| Compound | Space group | System | Functional | Result |
|---|---|---|---|---|
| Pd3Bi2Sb2 | C2/m | 121Sb Mössbauer resonance | r2SCAN | isomer shift against InSb (Sb) -1.71 mm/s; quadrupole coupling (Sb) 2.48 mm/s; field gradient Vzz (Sb) -5.66 ×10²¹ V/m²; field gradient's asymmetry (Sb) 0.37 |
| V3Se4 | C2/m | - | r2SCAN | largest spin moment within a sphere 2.00 μB |
| Li2EuYF8 | I-4 | - | r2SCAN | electron density of states mass 34 m_e; effective density of conduction states at 300 K 5e+21 per cm³; distance to the conduction bottom of the other spin 3.75 eV; distance to the next valence band of its spin 0.00 eV; distance to the valence top of the other spin 1.43 eV |
| LaCe2O4Br | P2/m | - | r2SCAN+U | computed band gap 0.67 eV |
| VPt2Ag | P4/mmm | - | r2SCAN | wavelength (dip in reflectance) 690 nm; reflectance (dip in reflectance) 61 % |
| CoMoTeO6 | P2_12_12 | - | r2SCAN+U+rVV10 | electron mass within layers 1.2 m_e; electron density of states mass 3.0 m_e; effective density of conduction states at 300 K 1.3e+20 per cm³; distance to the next conduction band of its spin 0.00 eV; hole mass 4.2 m_e; hole mass within layers 3.0 m_e |
| BaCeUS6 | P-31c | - | r2SCAN+rVV10 | energy above hull 139 meV/atom; cohesive energy 5.20 eV/atom; density 4.41 g/cm³; formation energy with spin-orbit coupling -1.776 eV/atom |
| Ba2Co5P4 | C2/m | - | r2SCAN | net magnetic moment 0.00 μB per atom |
| K2PaNp2Se6 | C2/m | - | r2SCAN+rVV10 | computed least direct gap 0.76 eV; computed band gap with spin-orbit coupling 0.55 eV |
| V2FeB2 | P4/mbm | - | r2SCAN | interband ε2 (3 eV) 18; interband ε2 (5 eV) 11 |
| YNi2Ge | P6_3/mmc | - | r2SCAN | interband ε2 (3 eV) 7.5; interband ε2 (5 eV) 7.7 |
| Rb2LiGa3F12 | R-3m | - | r2SCAN | field gradient Vzz (Rb) 0.85 ×10²¹ V/m²; field gradient's asymmetry (Rb) 0.00; quadrupole coupling size (Rb) 2.74 MHz; highest NQR line (Rb) 1.37 MHz; field gradient Vzz (Li) 0.028 ×10²¹ V/m²; field gradient's asymmetry (Li) 0.00 |
| MnNi7 | Fm-3m | - | r2SCAN | log moment slope with log volume 0.64; hydrostatic bulk modulus 203 GPa |
| ScTaN2 | P63/mmc | - | r2SCAN | colour CIELAB (L*) 76; colour CIELAB (a*) 1; colour CIELAB (b*) -5; colour CIELAB (C*) 5 |
| Na5Gd4Si4O16F | I-4 | - | r2SCAN | distance to the next valence band of its spin 0.01 eV |
| AuRhS2 | C2/c | - | r2SCAN | volume 18.5 Å³ per atom |